Calculated properties

compound  system  functional  remark  vertical charge transition level above the Si VBM (charge -1 → 0) [eV]  E_relax after vertical transition (-1 → 0) [eV]  offset ΔQ of the potential energy minima in the configuration coordinate diagram, 0/-1 [amu^½ Å]
Si dangling bond backed by two O and one Si near the SiO₂/Si(001) interface (model 2)  at a depth of 0.9 Å in amorphous SiO₂ from interface 1  HSE06 hybrid DFT  one site in one model; one charge is only metastable; a nearby site is lower; a lower state of another sort isn't counted; this method missed its lab check  0.62  0.69  3.2